Compound & System & Method & Remark & ⁶⁹Ga isotropic hyperfine coupling [MHz] & b(⁶⁹Ga) (axial hf term, A∥ = a + 2b) [MHz] \\
\hline
alpha-gallium nitride & nearest-neighbor Fe$_{Ga}$–H$_{i}$ pair, charge 0, spin 2, about Cs symmetry, nucleus: Ga with 4 N at 1.93 to 1.96 Å, 2.75 Å from the atom with the most spin, mean of 2 alike & r2SCAN on HSE06 geometries & the isotropic part lacks core polarization; in a test radical the isotropic part was over 25% off the all-electron value & 4.62 & 0.74 \\